We ran r2SCAN on B2 LiMg and found that its polycrystalline Poisson's ratio ν (Hill average) is 0.222, its polycrystalline P-wave velocity is 6.293 km s⁻¹, its polycrystalline transverse sound velocity is 3.761 km s⁻¹ and its Debye temperature derived from elastic moduli is 454.9 K.
We ran MACE-MPA-0 (machine-learned potential) on Ta2WCo [Fm-3m, cubic] and found that its polycrystalline Poisson's ratio ν (Hill average) is 0.347, its polycrystalline P-wave velocity is 4.762 km s⁻¹, its polycrystalline transverse sound velocity is 2.302 km s⁻¹ and its Debye temperature derived from elastic moduli is 307.7 K.
We ran MACE-MPA-0 (machine-learned potential) on PtNiSi [F-43m, cubic] and found that its polycrystalline Poisson's ratio ν (Hill average) is 0.366, its polycrystalline P-wave velocity is 4.671 km s⁻¹, its polycrystalline transverse sound velocity is 2.144 km s⁻¹ and its Debye temperature derived from elastic moduli is 297.6 K.